First-principles data

ωB97M-V/SMD//B3LYP-D4 predicts that the second intermediate in the aqueous cleavage of the Si-N bond of Si(NH2)2(OH)-NHSiH3 (a cluster model of silicon nitride) by HF2⁻ (1 further explicit water, etchant at 1 mol/L, associative path; at this point: adduct) has a Si–N(leaving group) Wiberg bond index of 0.59, a net atomic charge of the silicon centre from intrinsic atomic orbitals of 1.77 e, a q_IAO(leaving N) of -1.11 e and a Wiberg bond index (WBI) for the new Si-F bond of 0.45.